Formula	Space group	System	Functional	Result
sodium copper telluride NaCu2Te2	P-3m1, no. 164	wavelength: 633, thickness: 10	r²SCAN	a* 21; CIELAB yellow-blue coordinate b* -1; C* 21; solar absorptance of a flat surface 60 %; T_vis (daylight, 10 nm thick film) 87 %; photon-energy span of the hyperbolic band 0.39 eV
La-Ir-Al compound La4IrAl	F-43m, no. 216	-	Meep, on r²SCAN	contrast of the reticle's dense line/space pattern 93.1 %; mask-induced best-focus difference between two pitches 15.6 nm
calcium gold oxide CaAu2O4	I4_1/amd, no. 141	-	r²SCAN+U	formation enthalpy -1.1 eV per atom
HgZn2Se3	Cc	-	r²SCANh	theoretical energy band gap 1.4 eV
Bi3AsSe3	P21/m	-	r²SCAN with independent particles and HSE06's gap	difference in optical absorption threshold between polarizations 0.31 eV; ε_∞ (IPA) 19.13; theoretical maximum solar cell efficiency for a film 500 nm thick 28.5 %; abs. coeff. (589 nm) 51.11 per μm
Sr2O(CN2)	R-3m, no. 166	-	rev-vdW-DF2	theoretical energy band gap 3.5 eV
Ac-Pd-Tl compound AcPd2Tl	Pmma, no. 51	-	r²SCAN	formation enthalpy -0.7 eV per atom
Na2HgSiTe4	I-42m, no. 121	-	HSE06	theoretical smallest valence-to-conduction band separation at the same k-point 0.99 eV